V5O6 (space group P-1, No. 2) (double counting: following, bands: r2scan, kelvin: 600, wavelength: 633) was studied in r2SCAN+DMFT at 600 K with no U on the anions (remark: as a metal, which may be false), where its PM-state gap in the DMFT optical-response calculation equals 0.0 eV, its DMFT reflectance at 633 nm equals 19 %, its absorption coefficient at a wavelength of 633 nm from dynamical mean-field theory equals 17.7 per μm, its DMFT optical spectral weight below 0.5 eV relative to band theory equals 9 %, its DMFT-calculated solar-weighted absorptance of the optically smooth metal equals 77 % and its T_vis of a 10 nm metal film from DMFT equals 70 %.